DFT results

Calculations on PdSnAs [P2_1/c, #14] with r²SCAN yield a states at the Fermi level per eV per atom of its element (Pd 4d) of 0.10, a states at the Fermi level per eV per atom of its element (Sn 5s) of 0.038, a states at the Fermi level per eV per atom of its element (Sn 5p) of 0.12, a states at the Fermi level per eV per atom of its element (As 4s) of 0.018 and a states at the Fermi level per eV per atom of its element (As 4p) of 0.21.